Computed values

aqueous [ScCl(H2O)5]²⁺, octahedral, singlet by B3LYP-D4/C-PCM with no outer waters -> bond distance R(Sc–Cl) 2.382 angstrom, shortest Sc–O(water) distance 2.133 angstrom, largest Sc–O_w bond distance 2.166 angstrom